Simulation summary

Formula, Symmetry, Case, Theory, Result
Rb2OTe, Cmc21, -, r²SCAN, formation energy -1.42 eV per atom
ZrTiRh, I4mm, -, r²SCAN+rVV10, density 7.84 g/cm³; energy above competing phases 80 meV/atom; cohesive energy 6.16 eV/atom; states at Fermi level 0.61 per eV per atom
MnP-type PtSi, -, -, "r²SCAN, harmonic", "lowest optical phonon at Γ (negative if imaginary) by r2SCAN -28 cm⁻¹; highest phonon at Γ without the LO shift by r2SCAN 411 cm⁻¹; lowest phonon among the waves that double the cell (negative if imaginary) by r2SCAN 27 cm⁻¹; most imaginary phonon (negative, or 0 if there is none) by r2SCAN -28 cm⁻¹; top of the phonon spectrum by r2SCAN 420 cm⁻¹"
PbLa2S4, Pnma, -, r²SCAN+rVV10, density 5.48 g/cm³; energy above competing phases 71 meV/atom; cohesive energy 5.34 eV/atom
Cs2Ca2W3O12, P2_13, -, r²SCAN, formation energy -2.67 eV per atom
NiNbTe2, Pmna, -, r²SCAN+rVV10, frequency of ⁹³Nb's highest NQR line 8.00 MHz
KIO2F2, P2_1, -, r²SCAN, electronic permittivity 2.73
Tl3SCl, C2/m, -, vdW-DF3-opt2, net magnetic moment 0.00 μB per atom
RbNaTe, P4/nmm, -, evGW0 from r²SCAN, least direct gap by evGW0 4.07 eV
CaCuH3, Pm-3m, -, isotropic Eliashberg theory in r²SCAN, superconducting temperature by isotropic Eliashberg theory 0.0 K
PbDy2Si2S8, C2/c, -, "r²SCAN, of the electrons alone, at long wavelengths", refractive index 2.459; birefringence 0.099
Sc2ZrAl2C3O2, R3m, -, r²SCAN, density 4.21 g/cm³; cohesive energy 6.64 eV/atom; states at Fermi level 0.045 per eV per atom
BaAuSeF, Cmme, -, G₀W₀@r²SCAN (with r²SCAN's spin-orbit coupling added), calculated least direct gap by G0W0 with spin-orbit coupling 2.72 eV; calculated excess of the least direct gap over the band gap by G0W0 with spin-orbit coupling 0.02 eV
Sc2IrIn, P4/mmm, -, r²SCAN, density 8.42 g/cm³; energy above competing phases 9 meV/atom; cohesive energy 5.23 eV/atom; states at Fermi level 0.51 per eV per atom
1T-RhTe2, P-3m1, -, r²SCAN+rVV10, formation energy -0.44 eV per atom
Rb3GeS3, C2/m, -, the Bethe-Salpeter equation (on r²SCAN's bands), binding energy of the lowest singlet exciton by the Bethe-Salpeter equation 0.787 eV; height of the first bright exciton above the lowest singlet 0.000 meV; separation of the lowest singlet from the first that isn't dark 0.000 meV; total oscillator strength of the first bright exciton 1.32 per nm³; best-polarised oscillator strength of the first bright exciton 4.0 per nm³; height of the lowest singlet exciton above the lowest triplet 532.7 meV
NaSbBr2F2, P-1, "gap: HSE06, wavelength: 589, thickness: 500", "an independent-particle absorption spectrum (r²SCAN, shifted to HSE06's gap)", calculated height of the onset of absorption above the band gap 0.12 eV; refractive index at 589 nm 2.04; birefringence at 589 nm 0.510
IrO3, R-3c, -, r²SCAN, density 9.37 g/cm³; energy above competing phases 110 meV/atom; cohesive energy 4.52 eV/atom; states at Fermi level 0.44 per eV per atom
Hf2BSe, P6_3/mmc, "wavelength: 633, thickness: 10", r²SCAN, chroma C* 13; share of sunlight that a flat surface absorbs 54 %; share of daylight that a film 10 nm thick passes 35 %; width of the hyperbolic range of photon energy 0.36 eV
NaBa2Mg2Sb2As, P63/mmc, "gap: HSE06, wavelength: 589, thickness: 50", r²SCAN with independent particles and HSE06's gap, spread of the onset of absorption between polarisations 0.03 eV; absorption coefficient at 589 nm 12.10 per μm; limiting solar efficiency of a film 50 nm thick 12.6 %; electronic permittivity by independent particles 8.56
Ag2Te3, P2_12_12, -, r²SCAN+rVV10, net magnetic moment 0.00 μB per atom
Li3LaAs2, P-3m1, -, r²SCAN+rVV10, net magnetic moment 0.00 μB per atom
NaAcPo2, R-3m, -, r²SCAN, electronic permittivity by r2SCAN 6.77
CaCd3O4, Pm-3m, -, r²SCAN+rVV10, density 7.03 g/cm³; energy above competing phases 2 meV/atom; cohesive energy 4.02 eV/atom